Calculated properties

| Formula | Space group | Theory | Remark | Magnetic moment [μB per atom] |
|---|---|---|---|---|
| CuAu$_2$AsS$_4$ | #121 | HSE06 | - | 0.00 |
| La$_4$Ni$_3$Ge | #25 | r²SCAN | - | 0.00 |
| HoMn$_6$Sn$_4$Ge$_2$ | #191 | r²SCAN | 4f moments left out | 0.00 |
| HfTe$_4$ | #11 | HSE06 | - | 0.00 |
| Mn7SbO8(AsO4) | Imma | r2SCAN+U | the magnetic order is undecided | 0.24 |
| CaMo$_{16}$O$_{44}$ | #148 | r²SCAN | the magnetic order is undecided | 0.03 |
| Pb2CdO2Cl2 | C2/m | r2SCAN+rVV10 | - | 0.00 |
| CeThCN | #123 | r²SCAN | the magnetic order is undecided | 0.00 |
| HgGaSbTe | #160 | r2SCANh | - | 0.00 |
| Ni$_2$GaAs | #14 | r²SCAN | - | 0.00 |
| SrSc4Pt5 | P4/mmm | r²SCAN | - | 0.00 |
| KNaO | #129 | r²SCAN | - | 0.00 |
| GST124 (GeSb$_2$Te$_4$) | #166 | HSE06+D3 | - | 0.00 |
| Ca$_2$Ni$_6$P$_3$ | #189 | r²SCAN | - | 0.00 |
| Ba$_7$Nb$_4$MoO$_{20}$ | #156 | HSE06 | - | 0.00 |
| SrZr$_4$Se$_8$ | #166 | r2SCAN+rVV10 | - | 0.00 |
| MgCdS$_2$ | #115 | r2SCAN+rVV10 | - | 0.00 |
| Cu$_{15}$Hg$_8$ReSi$_8$Te$_{24}$S$_8$ | #1 | r2SCAN+rVV10 | - | 0.00 |
| NaGeSbO$_5$ | #15 | HSE06 | - | 0.00 |
| In$_5$As$_3$Se$_3$ | #25 | r2SCAN+rVV10 | - | 0.00 |
| barium magnesium orthosilicate (BaMgSiO$_4$) | #173 | r²SCAN | - | 0.00 |
| dicalcium germanide (Ca$_2$Ge) | #62 | r²SCAN | - | 0.00 |
| TiCoSi | #189 | r²SCAN | - | 0.00 |
| Li$_2$CaAg | #52 | r²SCAN | - | 0.00 |